Computed values

| Formula | Symmetry | Case | Method | Volume per atom [Å3/atom] |
|---|---|---|---|---|
| HfWO5 | Pmn2_1 | at 16 GPa | r2SCAN meta-GGA | 13 |